Calculated properties

crystal	symmetry	theory	remark	result
MgCdCr4O8	F-43m	r2SCAN+U shifted to the HSE06 gap	-	n∞ 2.03; ε∞ 4.13; n at 589 nm 2.08; Abbe value 31; E_onset (direct absorption, α = 1/μm) 4.41 eV; computed onset–gap separation (E_onset − E_gap) 0.07 eV
BaSrZn2SnSi	P3m1	r2SCAN meta-GGA	metallic, and in good metals electrons carry most of the heat	electronic thermal conductivity at room temperature from the Wiedemann–Franz law (PBEsol) 11 W m⁻¹ K⁻¹; B/G ratio 1.42; longitudinal sound velocity 4.20 km s⁻¹; transverse sound velocity 2.53 km s⁻¹; mean sound velocity vm 2.80 km s⁻¹; Debye characteristic temperature 275 K; amorphous limit of the lattice thermal conductivity 0.56 W m⁻¹ K⁻¹
Cu5AuZn2	#55	r2SCAN meta-GGA	-	Cu 3d PDOS per atom integrated over occupied states 9.8; band center ε_3d − EF of occupied Cu states -3.12 eV; Au 5d PDOS per atom integrated over occupied states 9.7; band center ε_5d − EF of occupied Au states -5.41 eV; Zn 3d PDOS per atom integrated over occupied states 10; band center ε_3d − EF of occupied Zn states -7.75 eV
Ca4Zn	#139	r2SCAN meta-GGA	-	formation energy from the elements -0.09 eV/atom
CaMg3(CO3)4	#155	r2SCAN meta-GGA	-	mean net atomic charge of Ca from Bader analysis 1.67 e; mean net atomic charge of Mg from Bader analysis 1.78 e; mean net atomic charge of C from Bader analysis 2.40 e; mean net atomic charge of O from Bader analysis -1.39 e
RuRh4Pt4	#139	r2SCAN meta-GGA	-	real part of the dielectric constant at a wavelength of 633 nm -30; imaginary part of the dielectric function at 633 nm 31
Sc3CrS6	#148	r2SCAN meta-GGA	-	Sc 3d PDOS per atom integrated over occupied states 1.6; Cr 3d PDOS per atom integrated over occupied states 4.7; band center ε_3d − E_VBM of occupied Cr states -2.37 eV; S 3p PDOS per atom integrated over occupied states 4.8; band center ε_3p − E_VBM of occupied S states -2.43 eV
Zr4V2Zn3C3	#15	r2SCAN meta-GGA	-	volume 14.8 Å3/atom
Sr3PdAs4	#71	r2SCAN+rVV10	-	G 27.0 GPa; Young's modulus (Y) 69.7 GPa; Poisson coefficient 0.29; crystal density 5.17 g cm⁻³; bulk modulus (K) 54.5 GPa; universal anisotropy 0.49
Ag2SiSe3	#36	r2SCAN+rVV10	-	band-gap shift per unit pressure 3.3 meV/GPa; computed hydrostatic deformation potential of the gap (dE_g/dlnV) -0.14 eV; computed aV (lowest direct gap) -1.93 eV; bulk modulus (K) 43.6 GPa
NiPdSi2	#26	r2SCAN meta-GGA	-	zz component of the Ni electric-field-gradient tensor in its principal axis system -1.08 ×10²¹ V/m²; (Vxx − Vyy)/Vzz at the Ni site 0.99; abs(CQ) for Ni 4.23 MHz; highest-frequency Ni NQR line 2.44 MHz; zz component of the Pd electric-field-gradient tensor in its principal axis system 2.88 ×10²¹ V/m²; (Vxx − Vyy)/Vzz at the Pd site 0.55
LaMg4Ag	#189	r2SCAN meta-GGA	-	unscreened Drude plasma energy 3.20 eV; minimum Drude plasma frequency over polarization directions 2.35 eV; lowest plasmon frequency 10.47 eV; plasmonic figure of merit −ε′/ε″ at 633 nm 0.71; solar absorptance of an opaque sample 33 %; visible light transmission (VLT) through a 10 nm film 30 %
BaB4O6F2	#9	r2SCAN meta-GGA	-	volume 14.8 Å3/atom
C10H8N2O2	#7	r2SCAN+SOC	-	SOC-induced valence-band spin splitting 0.00 meV; spin-orbit-induced spin splitting in the conduction band 0.00 meV
MgPt2RhO6	#65	r2SCAN meta-GGA	-	L* 62; CIELAB a* 1; CIELAB yellow-blue coordinate b* -8; C*ab 8
K2Au	#140	r2SCAN meta-GGA	-	L* 59; CIELAB a* 11; CIELAB yellow-blue coordinate b* 19; C*ab 22
C20H36I2N4NiO2	P-1	r2SCAN+rVV10	-	elastic modulus c24 1.2 GPa; elastic modulus c25 0.8 GPa; elastic modulus c26 1.4 GPa; elastic modulus c34 -5.6 GPa; elastic modulus c35 -1.0 GPa; elastic modulus c36 0.2 GPa
Y2RhAuC	P4/mmm	r2SCAN meta-GGA	-	DOS(EF) 0.27 per eV per atom
Ba3In4Al2	#12	r2SCAN meta-GGA	-	dip position in the reflection spectrum 620 nm; R at the reflectance dip 27 %
Tl2PuI4Br2	C2/m	r2SCAN+rVV10	-	electron effective mass for density of states calculations 5.4 m0; NC (300 K) 3.1e+20 per cm³; energy of the next same-spin conduction band above the lowest conduction band 0.05 eV; E_CBM(opposite spin) − E_CBM 1.31 eV; valence-band hole effective mass 1.1 m0; m*_DOS,h 2.2 m0
Zr4AuZn	#123	r2SCAN meta-GGA	-	product of resistivity and electron mean free path along the least favourable axis 21.1 ×10⁻¹⁶ Ω m²
ScPO4	#181	r2SCAN meta-GGA	-	formation energy from the elements -3.01 eV/atom
Co3NiSi8	#221	r2SCAN meta-GGA	-	L* 61; CIELAB a* -2; CIELAB yellow-blue coordinate b* -12; C*ab 12
Ba3Sr2Pt2	#12	r2SCAN meta-GGA	-	Sr–Pt nearest-neighbor distance 3.04 Å; Ba–Pt nearest-neighbor distance 3.28 Å
SrMnSnBr6	P-31c	r2SCAN+U+rVV10	-	Mn-site μ_spin magnitude (incl. SOC) 4.56 Bohr magnetons
Ba4OSe3	#25	r2SCAN+rVV10	-	volume 32.9 Å3/atom
Sr4Zn3In	#25	r2SCAN meta-GGA	-	DOS(EF) 0.84 per eV per atom
La8ScIn2	#71	r2SCAN meta-GGA	-	In 5s PDOS per atom integrated over occupied states 1.2; band center ε_5s − EF of occupied In states -5.43 eV; In 5p PDOS per atom integrated over occupied states 2.1; band center ε_5p − EF of occupied In states -1.45 eV
Y2Mg15Zn2	#166	r2SCAN meta-GGA	-	shortest Zn–Zn distance 2.82 Å; shortest Mg–Mg distance 2.89 Å; Y–Zn nearest-neighbor distance 3.39 Å
CrTe2	C2/m	r2SCAN+rVV10	-	formation energy from the elements -0.36 eV/atom
HfTaNiSi2	#12	r2SCAN meta-GGA	-	bare plasma frequency ωpl 2.75 eV; root-mean-square Fermi velocity 3.06 ×10⁵ m/s; ρ·λ 22.0 ×10⁻¹⁶ Ω m²; minimum plasma energy ħω_p 2.27 eV; maximum plasma energy ħω_p 3.26 eV; product of bulk resistivity and mean free path (ρ0λ) along the optimal axis 15.6 ×10⁻¹⁶ Ω m²
HAs2PO6	#14	r2SCAN+rVV10	-	m*_DOS,h 2.1 m0; 300 K effective density of valence-band states NV 7.9e+19 per cm³; energy separation between the two highest valence bands 0.14 eV